Relaxed structures from a DFT study of interstitial O near the interface of orthorhombic Hf0.5Zr0.5O2(100) on amorphous SiO2

They can include metastable forms and reference structures, such as a clean host or a free molecule. Learned potentials proposed many of the starting structures, and made any amorphous part.

A periodic cell (Hf25O175Si37Zr25, charge -2), relaxed in r2SCAN:
262
Lattice="11.3069 0 0 0.0483 11.343 0 0 0 25.8547" pbc="T T T"
O 8.615 5.864 0.048
O 11.186 10.262 0.032
O 6.721 1.064 0.125
O 9.659 7.967 0.053
O 9.274 1.856 0.269
O 2.825 5.996 0.254
O 4.918 7.659 0.322
O 7.245 8.819 0.336
O 0.297 6.737 0.378
O 2.438 10.904 0.399
O 4.828 4.072 0.46
Zr 2.436 1.832 0.952
Zr 9.103 4.079 1.008
Hf 1.072 4.926 0.97
Hf 3.547 9.288 1.11
Zr 11.303 8.601 1.191
Zr 4.643 5.818 1.321
Zr 6.839 10.713 1.266
Hf 10.463 0.606 1.447
Hf 5.919 2.758 1.398
Hf 8.234 7.38 1.465
O 8.801 10.711 1.749
O 4.267 1.544 1.778
O 10.918 3.62 1.862
O 6.593 6.159 1.897
O 1.853 8.414 1.923
O 5.372 10.066 2.442
O 0.958 1.074 2.484
O 7.711 3.292 2.483
O 2.051 3.411 2.454
O 8.91 5.587 2.635
O 9.954 7.902 2.594
O 6.505 1.015 2.749
O 4.157 7.93 2.717
O 11.053 10.226 2.693
O 3.287 5.578 2.751
O 0.738 6.062 2.977
O 7.525 8.605 3.047
O 3.036 10.69 3.041
O 9.799 1.583 3.134
O 5.321 3.966 3.057
Zr 4.625 0.482 3.638
Zr 0.299 2.83 3.649
Zr 7.078 5.094 3.699
Zr 2.439 7.306 3.669
Zr 9.299 9.674 3.751
Hf 10.341 6.277 4.05
Hf 5.673 8.573 4.001
Hf 1.276 10.868 4
Hf 7.97 1.793 4.056
Hf 3.462 4.056 4.07
O 3.51 1.955 4.468
O 10.361 4.211 4.543
O 5.843 6.509 4.502
O 1.261 8.782 4.521
O 8.101 11.073 4.534
O 0.536 1.265 5.064
O 7.327 3.539 5.108
O 9.605 8.077 5.092
O 5.088 10.324 5.064
O 2.782 5.796 5.183
O 1.714 3.533 5.265
O 8.508 5.809 5.253
O 3.972 8.064 5.299
O 10.742 10.372 5.288
O 6.21 1.279 5.351
O 0.221 6.5 5.748
O 6.982 8.789 5.717
O 2.499 11.056 5.734
O 9.195 1.988 5.783
O 4.715 4.226 5.752
Zr 2.349 1.778 6.323
Zr 9.149 4.066 6.337
Zr 4.616 6.334 6.329
Zr 0.113 8.62 6.308
Zr 6.89 10.874 6.322
Hf 10.405 0.619 6.647
Hf 8.165 7.408 6.626
Hf 3.688 9.665 6.648
Hf 5.904 2.861 6.703
Hf 1.41 5.118 6.704
O 6.481 6.196 7.129
O 1.974 8.526 7.143
O 4.182 1.709 7.201
O 10.995 3.951 7.19
O 8.726 10.806 7.177
O 0.874 1.113 7.642
O 3.2 5.634 7.746
O 9.943 7.933 7.673
O 5.451 10.218 7.698
O 7.677 3.413 7.759
O 11.081 10.207 7.848
O 8.837 5.672 7.874
O 4.333 7.963 7.884
O 6.574 1.149 7.997
O 2.04 3.38 7.972
O 7.567 8.536 8.343
O 9.813 1.737 8.444
O 0.806 6.245 8.378
O 3.104 10.802 8.394
O 5.288 3.928 8.453
Zr 2.562 7.422 8.923
Zr 9.257 9.727 8.924
Zr 4.798 0.629 9.006
Zr 0.224 2.882 8.996
Zr 7.004 5.205 8.959
Hf 10.265 6.417 9.225
Hf 1.259 10.834 9.179
Hf 5.76 8.695 9.323
Hf 7.982 1.92 9.39
Hf 3.475 4.039 9.394
O 1.257 8.771 9.647
O 5.755 6.595 9.698
O 10.356 4.347 9.848
O 8.289 11.261 9.937
O 3.561 1.961 9.991
O 0.647 1.218 10.171
O 2.786 5.824 10.306
O 9.682 8.155 10.265
O 5.187 10.447 10.298
O 8.475 5.98 10.435
O 10.755 10.386 10.382
O 7.362 3.696 10.452
O 3.966 8.19 10.534
O 6.231 1.451 10.655
O 1.659 3.55 10.67
O 7.107 8.949 10.938
O 4.724 4.291 11.081
O 0.069 6.535 11.054
O 2.296 10.846 11.123
O 9.232 2.196 11.171
Zr 9.101 4.281 11.544
Zr 4.533 6.404 11.492
Zr 0.228 8.673 11.484
Zr 2.237 1.567 11.56
Hf 10.132 0.427 11.719
Zr 6.839 10.956 11.703
Hf 1.312 5.282 11.926
Hf 8.341 7.579 11.891
Hf 5.959 3.034 12.175
O 6.468 6.424 12.174
O 1.95 8.212 12.247
Hf 3.465 9.527 12.27
O 10.933 4.003 12.574
O 8.578 11.106 12.577
O 0.352 1.502 12.694
O 3.597 0.981 12.909
O 3.11 5.808 12.892
O 10.013 8.199 12.929
O 11.117 10.33 12.945
O 8.847 5.825 13.018
O 5.279 10.374 13.063
O 6.184 1.256 13.178
O 4.699 7.786 13.173
O 1.963 3.303 13.318
O 7.507 3.838 13.253
Si 0.35 2.897 13.5
O 7.384 8.34 13.534
O 4.588 3.415 13.612
Si 6.188 7.301 13.598
Si 4.882 0.464 13.793
O 0.906 5.886 13.834
Si 10.511 9.29 14.074
O 2.849 9.888 14.111
Si 7.873 5.184 14.184
Si 2.391 6.143 14.388
Si 3.233 3.497 14.458
O 6.551 6.068 14.625
O 0.531 8.736 14.788
O 11.103 2.714 14.953
O 2.969 4.883 15.238
O 2.713 7.474 15.211
Si 2.081 8.98 15.197
O 9.427 9.683 15.17
O 4.749 0.601 15.382
O 2.879 2.303 15.486
O 8.757 4.987 15.497
O 0.503 0.371 16.068
Si 11.12 1.8 16.304
O 9.723 7.363 16.262
Si 4.121 1.724 16.376
O 5.092 3.034 16.457
O 9.57 1.583 16.692
Si 9.41 5.864 16.731
Si 9.437 8.947 16.677
O 2.059 9.685 16.66
O 7.53 3.154 17.244
O 10.76 5.064 17.151
O 5.904 9.951 17.201
Si 0.772 10.523 17.187
O 10.815 9.555 17.334
O 0.556 2.702 17.419
O 8.239 9.128 17.628
Si 6.035 3.567 17.664
O 3.659 1.361 17.882
Si 8.672 2.227 17.881
O 5.97 5.147 17.938
O 8.487 5.824 18.032
Si 11.044 3.868 18.2
Si 6.547 9.246 18.446
O 0.95 11.305 18.604
O 7.931 1.107 18.722
O 9.684 3.168 18.754
Si 7.062 6.072 18.76
O 6.675 7.577 18.772
O 5.548 2.774 18.988
Si 4.269 1.843 19.324
O 0.626 4.39 19.414
O 5.038 9.185 19.427
O 7.361 10.076 19.735
Si 8.224 0.011 19.874
O 1.229 6.968 19.871
O 9.886 11.18 19.862
Si 0.144 10.945 19.973
O 4.747 0.592 20.193
O 0.384 9.384 20.192
O 3.259 2.687 20.311
O 7.243 5.397 20.25
Si 1.129 5.47 20.463
Si 1.382 8.305 20.788
O 2.876 8.841 20.916
Si 4.52 8.892 20.855
O 2.596 5.109 20.985
O 0.706 0.466 21.207
O 5.03 4.355 21.18
O 7.946 0.779 21.29
Si 3.533 3.883 21.396
Si 6.552 4.705 21.521
O 5.04 7.496 21.533
Si 4.641 0.261 21.772
O 0.153 5.472 21.764
O 7.293 3.32 21.929
O 4.947 10.039 21.975
O 3.148 0.603 22.268
Si 7.214 1.748 22.306
O 0.769 7.984 22.262
Si 1.574 0.693 22.531
O 5.689 1.237 22.557
O 6.473 5.719 22.803
Si 0.35 6.582 22.923
O 3.33 3.612 22.999
Si 5.436 6.956 22.977
O 1.27 2.15 23.196
O 8.042 1.607 23.718
O 1.246 10.931 23.683
O 4.111 6.567 23.833
O 10.291 6.659 23.764
O 1.572 6.216 23.917
O 6.197 8.112 23.859
Si 2.455 2.827 24.11
Si 2.795 6.911 24.734
O 3.255 1.703 24.949
O 2.634 8.447 25.222
Si 7.897 1.94 25.254
Si 5.873 8.647 25.318
Si 1.145 11.098 25.265
Si 10.145 6.398 25.35
O 1.866 3.578 25.491
O 10.658 4.748 25.584
O 7.408 3.42 25.718
O 5.205 10.086 25.666
O 0.588 1.216 25.817

A periodic cell (Hf25O175Si37Zr25), relaxed in r2SCAN:
262
Lattice="11.3069 0 0 0.0483 11.343 0 0 0 25.8547" pbc="T T T"
O 8.582 5.858 0.03
O 9.634 7.959 0.027
O 11.173 10.254 0.016
O 6.709 1.049 0.131
O 2.805 6.003 0.192
O 9.271 1.866 0.29
O 0.286 6.747 0.329
O 4.897 7.651 0.259
O 7.222 8.818 0.272
O 4.824 4.093 0.423
O 2.429 10.924 0.388
Zr 2.406 1.838 0.949
Zr 9.08 4.081 1.001
Hf 1.054 4.948 0.974
Hf 3.528 9.305 1.099
Zr 11.271 8.591 1.178
Zr 4.611 5.83 1.295
Zr 6.819 10.692 1.268
Hf 10.45 0.6 1.439
Hf 5.884 2.763 1.373
Hf 8.194 7.386 1.434
O 8.785 10.715 1.732
O 4.234 1.562 1.774
O 10.896 3.639 1.856
O 6.556 6.179 1.881
O 1.832 8.419 1.888
O 2.018 3.402 2.446
O 5.318 10.068 2.415
O 0.93 1.074 2.468
O 7.669 3.295 2.459
O 8.869 5.591 2.617
O 9.906 7.907 2.569
O 6.473 1.007 2.739
O 3.214 5.573 2.69
O 4.136 7.914 2.681
O 11.03 10.222 2.677
O 0.691 6.086 2.941
O 5.279 3.989 3.023
O 7.478 8.651 2.992
O 3.005 10.69 3.024
O 9.773 1.587 3.12
Zr 4.591 0.49 3.624
Zr 0.261 2.834 3.638
Zr 2.409 7.313 3.637
Zr 7.04 5.099 3.676
Zr 9.269 9.684 3.727
Hf 7.938 1.796 4.035
Hf 3.425 4.064 4.037
Hf 10.298 6.287 4.028
Hf 5.638 8.579 3.975
Hf 1.248 10.871 3.984
O 3.484 1.966 4.456
O 10.328 4.223 4.527
O 5.812 6.52 4.481
O 1.231 8.784 4.495
O 8.076 11.081 4.523
O 0.506 1.268 5.048
O 5.06 10.329 5.044
O 7.293 3.544 5.084
O 2.752 5.802 5.142
O 9.568 8.083 5.066
O 1.68 3.54 5.246
O 8.469 5.817 5.234
O 6.179 1.284 5.34
O 3.937 8.073 5.27
O 10.71 10.377 5.268
O 4.684 4.237 5.726
O 0.187 6.51 5.721
O 6.951 8.798 5.688
O 2.472 11.066 5.716
O 9.164 2.001 5.765
Zr 2.319 1.788 6.301
Zr 9.113 4.074 6.312
Zr 4.583 6.34 6.296
Zr 0.082 8.625 6.279
Zr 6.858 10.88 6.3
Hf 10.374 0.628 6.619
Hf 8.129 7.42 6.599
Hf 3.659 9.673 6.622
Hf 5.868 2.871 6.679
Hf 1.373 5.127 6.67
O 6.443 6.213 7.111
O 1.943 8.538 7.117
O 4.148 1.726 7.193
O 10.958 3.968 7.173
O 8.69 10.825 7.167
O 0.838 1.127 7.621
O 9.904 7.949 7.647
O 7.639 3.426 7.74
O 3.162 5.646 7.71
O 5.418 10.23 7.686
O 11.052 10.216 7.821
O 8.796 5.685 7.854
O 4.301 7.974 7.863
O 6.537 1.158 7.991
O 2.003 3.391 7.951
O 0.77 6.263 8.348
O 7.53 8.555 8.329
O 9.777 1.75 8.429
O 5.254 3.949 8.432
O 3.075 10.816 8.373
Zr 6.963 5.221 8.928
Zr 2.528 7.43 8.883
Zr 9.229 9.741 8.892
Zr 4.759 0.637 8.987
Zr 0.185 2.896 8.968
Hf 1.226 10.854 9.144
Hf 10.228 6.43 9.188
Hf 5.722 8.712 9.3
Hf 7.945 1.937 9.364
Hf 3.438 4.047 9.358
O 1.239 8.79 9.622
O 5.721 6.616 9.682
O 10.324 4.367 9.832
O 3.532 1.976 9.982
O 8.284 11.284 9.953
O 0.614 1.228 10.147
O 9.641 8.166 10.235
O 2.75 5.833 10.272
O 10.728 10.393 10.347
O 5.144 10.459 10.303
O 7.319 3.716 10.436
O 8.438 5.995 10.416
O 3.921 8.203 10.519
O 6.201 1.464 10.648
O 1.618 3.558 10.645
O 7.063 8.969 10.935
O 0.043 6.562 11.017
O 4.684 4.305 11.06
O 2.282 10.87 11.101
O 9.19 2.223 11.153
Zr 0.203 8.685 11.427
Zr 2.198 1.58 11.532
Zr 9.065 4.301 11.517
Zr 4.493 6.412 11.455
Hf 10.07 0.447 11.662
Zr 6.804 10.978 11.695
Hf 8.298 7.592 11.848
Hf 1.267 5.289 11.875
Hf 5.932 3.062 12.137
O 6.434 6.418 12.153
Hf 3.442 9.548 12.232
O 1.908 8.258 12.252
O 10.888 4.026 12.549
O 8.545 11.119 12.581
O 0.298 1.518 12.66
O 3.543 1.03 12.934
O 3.056 5.823 12.85
O 9.967 8.227 12.882
O 11.098 10.364 12.898
O 8.819 5.85 13.011
O 5.233 10.414 13.09
O 6.149 1.293 13.171
O 7.478 3.853 13.249
O 4.665 7.794 13.152
O 1.917 3.321 13.285
Si 0.304 2.912 13.457
O 7.345 8.34 13.53
O 4.563 3.453 13.595
Si 6.152 7.296 13.56
Si 4.841 0.522 13.786
O 0.845 5.91 13.79
Si 10.468 9.331 13.984
O 2.803 9.918 14.095
Si 7.838 5.205 14.159
Si 2.33 6.161 14.334
Si 3.188 3.543 14.4
O 6.514 6.082 14.617
O 0.436 8.769 14.786
O 11.069 2.736 14.924
Si 2.01 8.985 15.124
O 9.37 9.706 15.1
O 2.915 4.916 15.2
O 2.648 7.49 15.166
O 4.769 0.681 15.408
O 2.858 2.362 15.463
O 8.71 5.032 15.504
O 0.44 0.366 16.026
Si 11.076 1.809 16.252
O 9.694 7.394 16.328
Si 4.103 1.844 16.354
O 5.053 3.173 16.485
O 9.519 1.601 16.649
Si 9.445 8.983 16.559
O 1.979 9.637 16.622
Si 9.424 5.853 16.717
O 10.77 5.051 17.117
Si 0.743 10.534 17.139
O 7.489 3.171 17.277
O 8.041 9.191 17.342
O 0.52 2.667 17.397
O 10.678 9.673 17.362
Si 6.013 3.652 17.695
O 3.667 1.442 17.863
Si 8.653 2.238 17.857
O 6.04 5.239 18.046
O 8.562 5.844 18.076
Si 11.043 3.852 18.177
O 1.097 11.276 18.534
O 5.676 9.703 18.574
O 7.95 1.051 18.692
O 9.661 3.178 18.728
Si 7.204 9.071 18.722
Si 7.211 5.976 18.922
O 5.526 2.851 19.01
O 4.625 8.862 19.132
O 7.004 7.551 19.192
Si 4.239 1.921 19.321
O 0.63 4.367 19.387
O 10.085 0.192 19.821
O 1.134 6.962 19.826
O 7.971 9.98 19.827
Si 8.492 0.148 19.919
Si 0.331 11.021 19.935
O 4.727 0.628 20.124
O 0.328 9.432 20.132
O 7.368 5.241 20.35
O 3.251 2.716 20.355
Si 1.105 5.461 20.442
Si 1.251 8.292 20.752
Si 4.394 8.785 20.776
O 2.597 5.156 20.943
O 2.784 8.779 20.902
O 0.973 0.445 21.158
O 5.039 4.388 21.187
O 8.068 0.843 21.293
Si 3.527 3.942 21.418
O 5.02 7.447 21.431
Si 6.552 4.668 21.622
O 5.062 9.979 21.634
Si 4.702 0.217 21.685
O 0.133 5.449 21.739
O 7.249 3.288 22.084
O 0.609 7.993 22.2
O 3.279 0.469 22.354
Si 7.273 1.705 22.373
O 5.786 1.085 22.513
Si 1.701 0.661 22.566
O 6.459 5.767 22.817
Si 0.282 6.574 22.899
Si 5.392 6.986 22.941
O 3.341 3.684 23.015
O 1.375 2.133 23.157
O 4.048 6.61 23.741
O 10.227 6.618 23.736
O 1.262 10.917 23.677
O 8.088 1.511 23.761
O 6.105 8.198 23.771
O 1.539 6.273 23.853
Si 2.487 2.86 24.129
Si 2.758 6.945 24.7
O 3.296 1.743 24.958
O 2.617 8.479 25.183
Si 7.898 1.915 25.284
Si 10.114 6.39 25.335
Si 5.836 8.667 25.277
Si 1.13 11.091 25.263
O 1.841 3.587 25.483
O 10.637 4.753 25.582
O 5.175 10.099 25.648
O 7.394 3.404 25.683
O 0.572 1.215 25.787

A periodic cell (Hf25O175Si37Zr25), relaxed in r2SCAN:
262
Lattice="11.3069 0 0 0.0483 11.343 0 0 0 25.8547" pbc="T T T"
O 8.591 5.883 0.007
O 9.641 7.983 0.022
O 11.171 10.273 0.013
O 6.709 1.062 0.135
O 2.814 6.013 0.229
O 9.274 1.874 0.274
O 0.288 6.764 0.337
O 4.902 7.662 0.269
O 7.227 8.832 0.275
O 4.826 4.097 0.422
O 2.426 10.927 0.376
Zr 2.409 1.854 0.936
Zr 9.082 4.101 0.979
Hf 1.048 4.96 0.967
Hf 3.529 9.311 1.095
Zr 11.278 8.612 1.175
Zr 4.624 5.833 1.306
Zr 6.823 10.703 1.268
Hf 10.45 0.615 1.437
Hf 5.891 2.771 1.371
Hf 8.206 7.399 1.429
O 8.788 10.728 1.733
O 4.238 1.568 1.757
O 10.893 3.652 1.844
O 6.572 6.185 1.874
O 1.835 8.43 1.89
O 7.681 3.306 2.449
O 2.022 3.421 2.438
O 5.326 10.077 2.415
O 0.939 1.089 2.462
O 8.883 5.603 2.604
O 9.917 7.919 2.565
O 6.474 1.021 2.739
O 3.241 5.587 2.713
O 4.14 7.929 2.682
O 11.034 10.237 2.675
O 0.704 6.09 2.943
O 5.29 3.996 3.021
O 7.487 8.657 2.99
O 3.009 10.7 3.016
O 9.78 1.6 3.118
Zr 4.594 0.497 3.617
Zr 0.268 2.846 3.629
Zr 2.416 7.321 3.637
Zr 7.054 5.107 3.669
Zr 9.275 9.692 3.726
Hf 7.944 1.806 4.031
Hf 3.432 4.071 4.041
Hf 10.308 6.295 4.023
Hf 5.646 8.586 3.972
Hf 1.253 10.882 3.979
O 3.488 1.972 4.45
O 10.334 4.231 4.522
O 5.821 6.525 4.477
O 1.238 8.795 4.495
O 8.081 11.09 4.519
O 0.511 1.279 5.042
O 5.065 10.338 5.039
O 7.3 3.553 5.079
O 9.576 8.09 5.062
O 1.686 3.547 5.245
O 2.756 5.811 5.151
O 8.477 5.824 5.228
O 6.185 1.293 5.339
O 3.948 8.079 5.27
O 10.716 10.385 5.263
O 4.69 4.242 5.726
O 0.193 6.515 5.719
O 6.959 8.805 5.685
O 2.478 11.074 5.713
O 9.169 2.008 5.763
Zr 2.324 1.794 6.297
Zr 9.12 4.08 6.309
Zr 4.589 6.346 6.294
Zr 0.09 8.63 6.275
Zr 6.863 10.887 6.296
Hf 10.379 0.633 6.614
Hf 8.134 7.424 6.595
Hf 3.664 9.678 6.619
Hf 5.874 2.876 6.677
Hf 1.38 5.133 6.672
O 6.448 6.216 7.109
O 1.952 8.54 7.114
O 4.152 1.732 7.19
O 10.964 3.972 7.173
O 8.696 10.829 7.164
O 0.843 1.131 7.616
O 9.91 7.951 7.641
O 7.644 3.43 7.736
O 3.172 5.649 7.714
O 5.423 10.234 7.678
O 11.061 10.218 7.813
O 8.8 5.688 7.85
O 4.307 7.979 7.863
O 6.544 1.16 7.988
O 2.009 3.395 7.955
O 0.777 6.267 8.346
O 7.534 8.557 8.325
O 9.785 1.754 8.427
O 5.258 3.947 8.436
O 3.083 10.822 8.372
Zr 6.965 5.225 8.928
Zr 2.541 7.429 8.883
Zr 9.236 9.741 8.884
Zr 4.765 0.642 8.983
Zr 0.192 2.897 8.967
Hf 1.234 10.854 9.137
Hf 10.234 6.427 9.182
Hf 5.727 8.714 9.299
Hf 7.95 1.941 9.359
Hf 3.443 4.049 9.366
O 1.249 8.789 9.614
O 5.718 6.616 9.682
O 10.331 4.366 9.833
O 3.54 1.975 9.994
O 8.299 11.288 9.955
O 0.625 1.227 10.142
O 9.648 8.161 10.224
O 2.754 5.835 10.277
O 10.734 10.39 10.331
O 5.167 10.467 10.288
O 7.323 3.716 10.431
O 8.442 5.993 10.413
O 3.927 8.213 10.533
O 6.211 1.466 10.645
O 1.623 3.556 10.655
O 7.073 8.968 10.932
O 0.052 6.556 11.013
O 9.193 2.225 11.146
O 4.688 4.309 11.066
O 2.279 10.858 11.106
Zr 0.211 8.681 11.405
Zr 2.199 1.569 11.538
Zr 9.068 4.298 11.515
Zr 4.491 6.419 11.464
Hf 10.065 0.443 11.643
Zr 6.808 10.975 11.691
Hf 8.299 7.587 11.842
Hf 1.267 5.282 11.884
Hf 5.929 3.055 12.13
O 6.433 6.424 12.15
O 1.904 8.252 12.266
Hf 3.425 9.545 12.27
O 10.886 4.016 12.562
O 8.552 11.113 12.579
O 0.29 1.51 12.652
O 3.53 0.983 12.945
O 3.055 5.818 12.861
O 9.982 8.215 12.857
O 11.113 10.36 12.871
O 8.816 5.843 13.01
O 5.242 10.394 13.088
O 6.143 1.28 13.163
O 7.472 3.845 13.237
O 4.664 7.787 13.171
O 1.914 3.294 13.301
Si 0.299 2.894 13.465
O 7.354 8.332 13.527
O 4.552 3.417 13.594
Si 6.156 7.294 13.565
Si 4.846 0.501 13.785
O 0.846 5.89 13.803
Si 10.48 9.327 13.947
Si 7.832 5.191 14.153
O 2.81 9.894 14.151
Si 2.33 6.141 14.349
Si 3.187 3.513 14.414
O 6.513 6.071 14.612
O 0.429 8.772 14.781
O 11.074 2.698 14.934
O 9.363 9.671 15.052
O 2.92 4.893 15.207
O 2.626 7.466 15.201
Si 1.993 8.964 15.167
O 4.777 0.65 15.408
O 2.864 2.334 15.486
O 8.698 4.991 15.495
O 0.411 0.314 16.031
Si 11.066 1.767 16.259
O 9.851 7.293 16.253
Si 4.116 1.805 16.362
O 5.064 3.133 16.487
Si 9.466 8.858 16.454
O 9.508 1.556 16.651
Si 9.44 5.794 16.702
O 1.903 9.589 16.682
O 10.745 4.942 17.119
O 7.983 8.557 17.113
Si 0.649 10.491 17.165
O 7.509 3.153 17.272
O 0.515 2.598 17.422
O 6.89 9.495 17.393
O 10.568 9.636 17.351
Si 6.029 3.622 17.688
O 3.715 1.375 17.878
Si 8.635 2.179 17.862
O 6.048 5.208 18.015
O 8.572 5.859 18.055
Si 11.024 3.773 18.204
O 0.914 11.244 18.575
O 7.879 0.999 18.655
O 9.653 3.081 18.764
Si 7.213 5.948 18.899
O 5.556 2.823 19.011
Si 6.639 9.037 18.985
O 6.918 7.481 19.241
Si 4.273 1.893 19.332
O 0.593 4.331 19.409
O 5.089 9.226 19.405
O 1.123 6.945 19.788
Si 8.281 0.087 19.927
O 7.61 9.984 19.878
O 9.919 11.32 19.89
Si 0.159 10.959 19.982
O 4.768 0.629 20.194
O 0.258 9.377 20.191
O 3.26 2.722 20.308
O 7.381 5.17 20.309
Si 1.089 5.452 20.426
O 2.798 8.866 20.646
Si 1.294 8.28 20.699
Si 4.398 8.905 20.839
O 2.589 5.153 20.906
O 0.754 0.468 21.181
O 5.024 4.402 21.179
O 7.878 0.86 21.267
Si 3.513 3.938 21.387
O 4.949 7.526 21.472
Si 6.543 4.678 21.599
O 0.143 5.464 21.741
Si 4.598 0.298 21.778
O 4.842 10.05 21.901
O 7.21 3.312 22.133
O 0.834 7.954 22.211
O 3.125 0.654 22.257
Si 7.18 1.728 22.405
Si 1.553 0.734 22.546
O 5.672 1.171 22.616
O 6.465 5.817 22.755
Si 0.355 6.573 22.906
Si 5.383 7.011 22.944
O 3.287 3.664 22.976
O 1.239 2.195 23.173
O 10.29 6.69 23.727
O 1.228 10.955 23.667
O 8.057 1.498 23.752
O 4.069 6.588 23.771
O 6.115 8.203 23.783
O 1.565 6.206 23.898
Si 2.421 2.872 24.105
Si 2.773 6.929 24.72
O 3.226 1.734 24.914
O 2.619 8.47 25.179
Si 7.896 1.921 25.275
Si 10.128 6.42 25.32
Si 5.84 8.677 25.284
Si 1.126 11.112 25.257
O 1.839 3.607 25.482
O 10.64 4.775 25.56
O 5.176 10.109 25.65
O 7.398 3.413 25.67
O 0.569 1.232 25.793
